reaction Hf(CH3)2Cp2* → Hf(CH3)2(Cp)* + (Cp)* on Si-terminated HfSi(210) (axes b < c < a) | rev-vdW-DF2 (remark: DFT didn't follow the whole path) | dTS(Hf-C), breaking bond 2.50 Å | rigid-slab imaginary frequency at the first-order saddle point, given as a positive number 49 cm^-1 | net adsorbate charge at the transition state from Bader analysis -0.21 e | zero-point energy correction to the forward activation energy -0.04 eV
reaction Hf(CH3O)(MeCp)(CH3)* → Hf(CH3O)(MeCp)* + CH3* on Hf/N-terminated HfN(100) | rev-vdW-DF2 (remark: the saddle has no imaginary mode on a rigid slab) | dTS(Hf-C), breaking bond 3.41 Å | net adsorbate charge at the transition state from Bader analysis -0.73 e | zero-point energy correction to the forward activation energy -0.03 eV